Simulation summary

Q: What does G0W0@r2SCAN + r2SCAN relaxation energies give for a Ta interstitial defect in ordered PbZr0.5Ti0.5O3 in No. 160 (remark: a lower state may be missing; the guest may have taken a host atom's site; spin-orbit coupling matters here, and is left out; less sure for a partly filled d or f shell; the host's gap is unsure; not converged with the cell's size; not checked against measurements)?
A: The (4+/3+) CTL above the VBM is 3.09 eV.

Q: What does HSE06 give for a Bi substitutional on Hf in HfSiO4 in No. 141 (most stable geometry for each charge state) (remark: not checked against measurements)?
A: The (0/-) CTL above the VBM is 2.05 eV, the pressure coefficient of the (0/-1) charge transition level with respect to the valence band edge is 42 meV/GPa and the pressure derivative of the (0/-1) level depth below the conduction-band minimum is -17 meV/GPa.

Task: estimate the DD-r2SCAN result for a Pt substitutional on Si in zinc blende Si0.5Ge0.5 (chemically ordered alloy, most stable configuration at every charge state) (remark: the same atoms are lower as another defect; the spin is unsure; not checked against measurements).
Answer: (0/-) CTL above the VBM 0.74 eV, pressure coefficient of the (0/-1) charge transition level with respect to the valence band edge 4 meV/GPa and pressure derivative of the (0/-1) level depth below the conduction-band minimum -20 meV/GPa

Task: estimate the dielectric-dependent range-separated hybrid r2SCAN result for a same-plane sulfur divacancy in freestanding single-layer SnS with the puckered structure (remark: the same atoms are lower as another defect; such values missed their lab check).
Answer: (0/-) CTL above the VBM 2.04 eV, (0/-) CTL below the CBM 1.05 eV and vacuum-referenced (0/-1) charge transition level -3.63 eV

Q: What does rev-vdW-DF2 give for a vacancy of W in free-standing monolayer 2H-WSe2 (remark: such values missed their lab check)?
A: The (+/0) CTL above the VBM is -0.09 eV, the (+/0) CTL below the CBM is 1.69 eV, the vacuum-referenced (+1/0) charge transition level is -5.40 eV, the (0/-) CTL above the VBM is 0.92 eV, the (0/-) CTL below the CBM is 0.67 eV and the vacuum-referenced (0/-1) charge transition level is -4.39 eV.

Task: estimate the HSE06 result for a B interstitial defect in 2H-MoSe2 (remark: a lower state may be missing; this method missed its lab check).
Answer: (+/0) CTL above the VBM 0.42 eV, (+/0) CTL below the CBM 0.99 eV, (0/-) CTL above the VBM 0.69 eV and (0/-) CTL below the CBM 0.72 eV

Task: estimate the G0W0@r2SCAN + r2SCAN relaxation energies result for Cu on Ti's site in tetragonal PbTiO3 in P4mm (remark: less sure for a partly filled d or f shell; the host's gap is unsure; a doubtful quasiparticle; not converged with the cell's size; not checked against measurements).
Answer: (2-/3-) CTL above the VBM 3.06 eV

Task: estimate the DD-RSH-CAM result for Sc on Hf's site in HfZrO4 in Cmmm (remark: less sure for a partly filled d or f shell; a lower state may be missing; the carriers may be the host's own; a charge may not be stable; this method missed its lab check).
Answer: (+/0) CTL above the VBM 1.07 eV and (+/0) CTL below the CBM 5.38 eV